Calculated properties

Within r²SCAN molecular dynamics, the recoil ejection of H from the surface of Si₀.₅Ge₀.₅(100) (2×1), H-capped on every dimer atom, with 19.6 nm⁻² of extra O added (PKA: H with 1 H–O bond to the surface, depth from topmost atom: 0.63 Å, E_PKA = 5.672 eV, direction: outward normal, cell: 1.22 nm², temperature: 0 K, one trajectory) is found to have a max. H restoring force of 6.10 eV/Å, a vertical rise Δz of H at maximum force of 0.44 Å, a trajectory angle to the surface normal upon detachment of the hydrogen of 42 deg, a surface-parallel component of the H kinetic energy at escape of 0.17 eV, an instantaneous kinetic energy of the substrate atoms as the H breaks clear of 0.26 eV and a Δr_max of the slab atoms as the ejected H comes clear of 0.17 Å.